Simulation summary

When a single Mo adatom on Ru(0001) with Co in a quarter of its top layer is calculated with DFT-PBEsol (remark: not checked against measurements; the added element's arrangement is assumed), the hopping diffusion barrier in the easiest direction is 0.621 eV.
We ran DFT-PBEsol on a single Co adatom on a 1-ML pseudomorphic Zn overlayer on Cu(111) (remark: not checked against measurements; the added element's arrangement is assumed) and found that its hopping diffusion barrier in the easiest direction is 0.062 eV.
When a single Mo adatom on W(110) with Sn in a quarter of its top layer is calculated with r2SCAN+rVV10 (remark: not checked against measurements; the added element's arrangement is assumed), the hopping diffusion barrier in the easiest direction is 1.822 eV and the barrier for exchange with a surface atom is 2.025 eV.
When an isolated Ir adatom on Ir(111) with 0.25 ML of W substituted into the surface layer is calculated with RPBE (remark: not checked against measurements; the added element's arrangement is assumed), the hopping diffusion barrier in the easiest direction is 1.011 eV.